Simulation summary

[r2SCAN+rVV10 and r2SCAN] CsSnSe3 in P-1, no. 2: strongest infrared line wavenumber = 161 cm^-1, integrated molar absorption coefficient of the strongest IR band = 187 km/mol, combined IR intensity of all vibrational modes = 723 km/mol, highest polar LO phonon frequency = 258 cm^-1
[r2SCAN+U] Sr4MnF10 in I4/m, no. 87: average phonon frequency of the Sr atoms = 153 cm^-1, average phonon frequency of the Mn atoms = 145 cm^-1, average phonon frequency of the F atoms = 250 cm^-1